Simulation summary

cleavage of the Si–Sn bond by aqueous F⁻ in the SiH₂(OH)-SnH₃ cluster model of SiGeSn, direct reaction in 1 M etchant without forming an adduct, 3 extra explicit solvent waters; ωB97M-V/SMD//B3LYP-D4 (remark: this method missed its lab check; the change with temperature is unreliable; a lower path may exist); Gibbs free energy barrier at 80 °C (largest rise from the reactants or any preceding minimum) 59.7 kJ mol⁻¹; common logarithm of the transition-state theory (TST) rate per bond per second in 1 molar etchant at 80 °C 4.0
Si–O scission (cluster: Si(OSiH₃)₂(CH₃)-OSiH₃, model for: low-k SiCOH, etchant: aq. F⁻), microsolvated by 3 extra waters, 1 mol/L etchant, associative route; ωB97M-V/SMD//B3LYP-D4 (remark: this method missed its lab check; the change with temperature is unreliable); Gibbs free energy barrier at 80 °C (largest rise from the reactants or any preceding minimum) 91.5 kJ mol⁻¹; common logarithm of the transition-state theory (TST) rate per bond per second in 1 molar etchant at 80 °C -0.7